With HSE06 on r2SCAN geometries, we obtain for a Ga atom (bonded to 5 O; 3.49 Å from the defect) at interstitial H (charge -1; as a hydroxyl; nearest metals Zn at 2.2 Å, Zn at 2.3 Å, Ga at 2.4 Å, In at 2.7 Å and In at 3.0 Å) in am-InGaZnO4 (remark: such values missed their lab check; a learned potential made the glass; it may ionize in a larger cell; metals trap two of the electrons, and in HSE06 such forms are almost never as stable as charge +1; includes a lasting rearrangement of the glass) a gallium-71 quadrupolar coupling C_Q of 16.2 MHz.